## LuAgV₄O₁₂ (P1̄, No. 2), +0.5% biaxial strain in the (001) plane
DFT (PBEsol) results
remark: doubtful
hole effective mass (harmonic mean over directions): 7.691 m0